SrMn(AsO4)2 (C2/m, #12) | r2SCAN+U | Mn 3d orbital occupancy per atom: 4.7 | centre of gravity of the occupied Mn 3d states with respect to the top of the valence band: -4.08 eV | As 4s orbital occupancy per atom: 0.5 | centre of gravity of the occupied As 4s states with respect to the top of the valence band: -8.59 eV | As 4p orbital occupancy per atom: 1.2 | centre of gravity of the occupied As 4p states with respect to the top of the valence band: -4.71 eV